Calculated properties

glassy InGaZnO4, O atom (bonded to 1 In and 3 Zn; 3.49 Å from the defect) at interstitial H (charge -1; as a hydroxyl; nearest metals Zn at 2.4 Å, Zn at 2.4 Å, Zn at 2.5 Å, In at 2.7 Å and Ga at 2.8 Å) by DFT-r2SCAN (remark: not checked against measurements; a learned potential made the glass; metals trap two of the electrons, and in HSE06 such forms are almost never as stable as charge +1; includes a lasting rearrangement of the glass; without the cell's charged background, about 0.2 eV higher per unit of positive charge; with the core hole its sign may differ) -> initial-state O 1s binding-energy shift (relative to its element's mean in the defect-free film) -0.10 eV, initial-state O 1s binding-energy shift (relative to the same atom without the defect) -0.20 eV